Calculated properties

Calculations on minrecordite CaZnC2O6 with PBE+U yield a mean atomic volume of 11.2 Å3/atom.

Calculations on CdZnO2 [Cm] with r2SCAN yield a mean atomic volume of 14.0 Å3/atom.

Calculations on ordered MoS1.5Se0.5 [Pmn21] with PBE+D3(BJ) yield a mean atomic volume of 17.9 Å3/atom.

Calculations on Ag2In [R3m] with LDA yield a mean atomic volume of 18.0 Å3/atom.